Simulation summary

Q: What does r²SCAN give for half-Heusler HfRuSb?
A: The theoretical band gap is 0.00 eV.

Q: What does HSE06 give for RbCrUO6(NO3) [P21/c]?
A: The theoretical band gap is 3.94 eV.

Task: estimate the r2SCAN+rVV10 result for monoclinic KGeF3 [P2_1/m].
Answer: theoretical band gap 4.11 eV

Q: What does r²SCAN give for hexagonal IrSn [P6/mmm]?
A: The theoretical band gap is 0.00 eV.

Q: What does HSE06 give for beta-sodium titanium(III) diphosphate?
A: The theoretical band gap is 3.08 eV.

Task: estimate the HSE06 result for RbSr2AtO6 [R-3].
Answer: theoretical band gap 2.96 eV

Task: estimate the HSE06 result for monoclinic RbCrP2Se7 [C2].
Answer: theoretical band gap 2.34 eV

Q: What does HSE06 give for Sr2TeI2 [P-3m1]?
A: The theoretical band gap is 3.51 eV.

Q: What does HSE06 give for monoclinic Cs2GeH4 [P2_1/m]?
A: The theoretical band gap is 3.03 eV.

Q: What does HSE06 give for monoclinic C6H6N2O2 [P2_1/c]?
A: The theoretical band gap is 2.52 eV.

Task: estimate the HSE06 result for C10H17NO5S [C2].
Answer: theoretical band gap 5.21 eV

Q: What does HSE06 give for tetragonal Na2AgAsS4 [I-4]?
A: The theoretical band gap is 2.14 eV.

Task: estimate the HSE06 result for monoclinic Yb2(SeO4)3 [P2_1/c].
Answer: theoretical band gap 4.95 eV

Q: What does HSE06 give for monoclinic C2H12F5N6Sb [C2/m]?
A: The theoretical band gap is 6.28 eV.

Task: estimate the HSE06 result for tetragonal Li2CePuF8 [I-4].
Answer: theoretical band gap 3.71 eV

Q: What does HSE06 give for InCr2VO6 [R3]?
A: The theoretical band gap is 3.22 eV.